Simulation summary

Compound  Symmetry  System  Functional  Result
WMoS3Se  P2/m  freestanding sheet, 1 layer  rev-vdW-DF2  calculated energy band gap 1.70 eV
Rb2Na2ThO4  C2/m  -  DSH  calculated max. energy gap near EF 5.181 eV; calculated E_LUMO − E_HOMO 5.181 eV